Computed values

We ran r2SCAN on CuHg₂AlSe₄ (I4̄) and found that its formation energy is -0.50 eV atom⁻¹.
We ran r²SCAN+D3(BJ)-ATM on a neutral vacancy on the Sc sublattice (site 3 of 3) in Sc₅ZrSb₆ (C2/m) (48-atom host supercell, chemical potentials taken from the elemental phases) and found that its formation enthalpy is 3.18 eV.
When Mn incorporated on the Ga sublattice (3-fold site) in iron trigallide (FeGa₃) (P4₂/mnm) (1 out of 24) is calculated with PBEsol (remark: doubtful), the substitution energy is 1.66 eV.
When Hf substituting for Zn in chalcopyrite ZnSnP2 (I-42d) (1 in 8) is calculated with GAM (remark: doubtful: the moment doesn't fit the electron count, so bands are partly filled on this k-mesh), the calculated largest energy gap near the Fermi level is 0.977 eV and the calculated E_LUMO − E_HOMO is 0.000 eV. Experimentally, undoped ZnSnP2 (I-42d) has a band gap of 1.45 eV (298 K).